Computed values

When the hcp Ru(0001) / Pnma Ru2Si(010) junction (lower crystal first, 12:2 ratio of surface cells, max. strain 2.6%, 5° between close-packed directions of adjacent crystals) is calculated with r²SCAN + Landauer transport (remark: this method missed its lab check on sharp joins of pure metals; an idealized interface), the areal resistance is 1.13 fΩ m², the mean electron reflectance for upward incidence from the lower Ru is 70.6 %, the average electron reflection probability on incidence from the upper Ru2Si is 40.4 % and the Landauer G/A is 0.4915 ×10¹⁵ S/m². When the Σ19 (331)[1-10] symmetric tilt grain boundary in fcc Rh is calculated with r²SCAN + Landauer transport (remark: this method missed its lab check), the areal resistance is 0.447 fΩ m², the electron reflection coefficient R (mean) is 50.6 % and the Landauer G/A is 1.130 ×10¹⁵ S/m². When the fcc Cu(111) / D022 Al3Hf(112) junction (listed from the bottom up, matched at 15:3 surface cells, strained by up to 3%, each crystal's close-packed rows turned from the last one's by 11°) is calculated with LAK + Landauer transport (remark: the same calculation in r2SCAN missed its lab check on sharp joins of pure metals; an idealized interface), the areal resistance is 1.36 fΩ m², the mean electron reflectance for upward incidence from the lower Cu is 68.3 %, the average electron reflection probability on incidence from the upper Al3Hf is 27.8 % and the Landauer G/A is 0.3530 ×10¹⁵ S/m². We ran PBEsol + Landauer transport on the hcp Ru(0001) / Ca-terminated CrB-type CaSi(010) junction (layers bottom-up, 6:2 surface cells, max. strain 2%, close-packed directions parallel) (remark: the same calculation in r2SCAN missed its lab check on sharp joins of pure metals; an idealized interface; may not be converged; sensitive to the cell, as the crystal has few channels; a lower structure may exist) and found that its areal resistance is 7.91 fΩ m², its mean electron reflectance for upward incidence from the lower Ru is 94.7 %, its average electron reflection probability on incidence from the upper CaSi is 46.9 % and its Landauer G/A is 0.08960 ×10¹⁵ S/m². We ran PBEsol + Landauer transport on the Σ5 [001](310) symmetrical tilt boundary in face-centered cubic silver (remark: the same calculation in r2SCAN missed its lab check) and found that its areal resistance is 0.159 fΩ m², its electron reflection coefficient R (mean) is 12.3 % and its Landauer G/A is 0.7699 ×10¹⁵ S/m². We ran r²SCAN + Landauer transport on the asymmetric 52.2° grain boundary (3 -4 0)/(2 -11 10) (Σ75) in fcc Ir (remark: this method missed its lab check) and found that its areal resistance is 0.587 fΩ m², its mean electron reflectance with the (3 -4 0) grain as the incident side is 54.6 %, its mean electron reflectance with the (2 -11 10) grain as the incident side is 53.9 % and its Landauer G/A is 0.9253 ×10¹⁵ S/m². We ran r²SCAN + Landauer transport on the (-6 6 5)/(-7 7 1) asymmetric [110] tilt boundary with a misorientation of 24.7° in CsCl-structured RuAl (remark: this method missed its lab check on pure metals' clean boundaries) and found that its areal resistance is 1.14 fΩ m², its mean electron reflectance with the (-6 6 5) grain as the incident side is 61.4 %, its mean electron reflectance with the (-7 7 1) grain as the incident side is 60.9 % and its Landauer G/A is 0.5353 ×10¹⁵ S/m². We ran PBEsol + Landauer transport on the (11-20) twin boundary in WC-type WC (remark: the same calculation in r2SCAN missed its lab check on pure metals' clean boundaries) and found that its areal resistance is 12.8 fΩ m², its electron reflection coefficient R (mean) is 79.3 % and its Landauer G/A is 0.06208 ×10¹⁵ S/m². We ran LAK + Landauer transport on the asymmetric 52.2° grain boundary (3 -4 0)/(2 -11 10) (Σ75) in CsCl-type NiAl (remark: the same calculation in r2SCAN missed its lab check on pure metals' clean boundaries; may depend on the cell's size; a form of nearly equal energy has another resistance; may not be converged) and found that its areal resistance is 0.775 fΩ m², its mean electron reflectance with the (3 -4 0) grain as the incident side is 44.1 %, its mean electron reflectance with the (2 -11 10) grain as the incident side is 44.7 % and its Landauer G/A is 0.5727 ×10¹⁵ S/m². When the bcc Mo(110) / D019 Al3Y(0001) junction (listed from the bottom up, matched at 20:4 surface cells, strained by up to 2.4%, each crystal's close-packed rows turned from the last one's by 24°) is calculated with LAK + Landauer transport (remark: the same calculation in r2SCAN missed its lab check on sharp joins of pure metals; an idealized interface), the areal resistance is 2.08 fΩ m², the mean electron reflectance for upward incidence from the lower Mo is 74.2 %, the average electron reflection probability on incidence from the upper Al3Y is 46.9 % and the Landauer G/A is 0.2916 ×10¹⁵ S/m². When the Mo(110)–Ir(111) contact (bcc Mo, fcc Ir) (mean of 3 small samples, listed from the bottom up, matched at 14:15 surface cells, strained by up to 1.1%, each crystal's close-packed rows turned from the last one's by 11°, with about 25% of the atoms exchanged at random between the two interfacial planes) is calculated with r²SCAN + Landauer transport (remark: this method missed its lab check on sharp joins of pure metals; the mixing is imposed, and needn't be stable), the areal resistance is 0.970 fΩ m². We ran PBEsol + Landauer transport on the fcc Cu(111) / 12 Si atoms per nm² / fcc Cu(111) junction (listed from the bottom up, close-packed rows parallel, the two leads twinned) (remark: the same calculation in r2SCAN missed its lab check on sharp joins of pure metals; an idealized interface; a lower structure may exist) and found that its areal resistance is 0.388 fΩ m², its electron reflection coefficient R (mean) is 30.2 % and its Landauer G/A is 0.7781 ×10¹⁵ S/m². When the (114)[1-10] symmetric tilt grain boundary in C11b WSi2 is calculated with LAK + Landauer transport (remark: the same calculation in r2SCAN missed its lab check on pure metals' clean boundaries; sensitive to the cell, as the crystal has few channels), the areal resistance is 7.64 fΩ m², the electron reflection coefficient R (mean) is 52.8 % and the Landauer G/A is 0.06910 ×10¹⁵ S/m². When Si substituting for Mo at the asymmetric 60° grain boundary (-9 3 4)/(-5 -1 20) in C11b MoSi2 (most stable configuration found, antisite areal density 3.32 nm⁻²) is calculated with LAK + Landauer transport (remark: the same calculation in r2SCAN missed its lab check on pure metals' clean boundaries; a lower structure may exist; sensitive to the cell, as the crystal has few channels; may not be converged), the areal resistance is 37.4 fΩ m², the mean electron reflectance with the (-9 3 4) grain as the incident side is 79.5 %, the mean electron reflectance with the (-5 -1 20) grain as the incident side is 82.1 % and the Landauer G/A is 0.02162 ×10¹⁵ S/m². When the Σ21 (541)[-111] symmetric tilt grain boundary in fcc Al is calculated with PBEsol + Landauer transport (remark: the same calculation in r2SCAN missed its lab check), the areal resistance is 0.322 fΩ m², the electron reflection coefficient R (mean) is 32.0 % and the Landauer G/A is 0.9921 ×10¹⁵ S/m². When the Rh(111) (A1)/NiAl(110) (CsCl prototype) heterojunction (layers bottom-up, 13:7 surface cells, max. strain 0.8%, close-packed directions parallel) is calculated with PBEsol + Landauer transport (remark: the same calculation in r2SCAN missed its lab check on sharp joins of pure metals; an idealized interface), the areal resistance is 0.646 fΩ m², the mean electron reflectance for upward incidence from the lower Rh is 66.5 %, the average electron reflection probability on incidence from the upper NiAl is 28.8 % and the Landauer G/A is 0.7371 ×10¹⁵ S/m². When the C11b WSi2(110) / 7 atomic planes of Ti-terminated rock-salt TiN(111) / C11b WSi2(110) junction (listed from the bottom up, matched at 3:7:3 surface cells, strained by up to 1%, each crystal's close-packed rows turned from the last one's by 19° then 19°) is calculated with PBEsol + spin-orbit coupling + Landauer transport (remark: the same calculation in r2SCAN missed its lab check on sharp joins of pure metals; an idealized interface; sensitive to the cell, as the crystal has few channels), the areal resistance is 9.45 fΩ m², the electron reflection coefficient R (mean) is 56.8 % and the Landauer G/A is 0.06007 ×10¹⁵ S/m². We ran LAK + Landauer transport on the Σ11 (554)/(-1-18)[1-10] asymmetric tilt grain boundary in bcc Mo (remark: the same calculation in r2SCAN missed its lab check) and found that its areal resistance is 1.16 fΩ m², its mean electron reflectance with the (554) grain as the incident side is 57.2 %, its mean electron reflectance with the (-1-18) grain as the incident side is 58.4 % and its Landauer G/A is 0.4967 ×10¹⁵ S/m². When the (31-43) twin boundary of HCP Ti is calculated with LDA + Landauer transport (remark: the same calculation in r2SCAN missed its lab check; may depend on the cell's size; its magnetic state is unsure), the areal resistance is 2.72 fΩ m², the electron reflection coefficient R (mean) is 63.7 % and the Landauer G/A is 0.2343 ×10¹⁵ S/m². We ran r²SCAN + Landauer transport on the fcc Rh(111) / C40 TaSi2(0001) junction (listed from the bottom up, matched at 3:1 surface cells, strained by up to 1.3%, close-packed rows parallel) (remark: this method missed its lab check on sharp joins of pure metals; an idealized interface; it has moments that may be an artifact) and found that its areal resistance is 2.34 fΩ m², its mean electron reflectance for upward incidence from the lower Rh is 88.6 %, its average electron reflection probability on incidence from the upper TaSi2 is 27.7 % and its Landauer G/A is 0.2483 ×10¹⁵ S/m². When the Σ3 (11-1)/(-1-15)[1-10] asymmetric tilt grain boundary in rock-salt HfN is calculated with PBEsol + Landauer transport (remark: the same calculation in r2SCAN missed its lab check on pure metals' clean boundaries), the areal resistance is 1.75 fΩ m², the mean electron reflectance with the (11-1) grain as the incident side is 68.1 %, the mean electron reflectance with the (-1-15) grain as the incident side is 65.4 % and the Landauer G/A is 0.3821 ×10¹⁵ S/m². When the Σ5 (210)[001] symmetric tilt grain boundary in fluorite NiSi2 is calculated with r²SCAN + Landauer transport (remark: this method missed its lab check on pure metals' clean boundaries; a lower structure may exist), the areal resistance is 4.18 fΩ m², the electron reflection coefficient R (mean) is 69.0 % and the Landauer G/A is 0.1651 ×10¹⁵ S/m². We ran r²SCAN + Landauer transport on the bcc Mo(110) / D022 Al3Ti(112) junction (listed from the bottom up, matched at 12:3 surface cells, strained by up to 0.8%, close-packed rows parallel) (remark: this method missed its lab check on sharp joins of pure metals; an idealized interface; it has moments that may be an artifact) and found that its areal resistance is 1.73 fΩ m², its mean electron reflectance for upward incidence from the lower Mo is 72.7 %, its average electron reflection probability on incidence from the upper Al3Ti is 38.1 % and its Landauer G/A is 0.3200 ×10¹⁵ S/m². When the bcc Nb(110) / bcc W(110) junction (listed from the bottom up, strained by up to 2.1%, close-packed rows parallel) is calculated with PBEsol + spin-orbit coupling + Landauer transport (remark: the same calculation in r2SCAN missed its lab check; an idealized interface), the areal resistance is 1.39 fΩ m², the mean electron reflectance for upward incidence from the lower Nb is 76.9 %, the average electron reflection coefficient, incident from the top W is 39.7 % and the Landauer G/A is 0.4204 ×10¹⁵ S/m².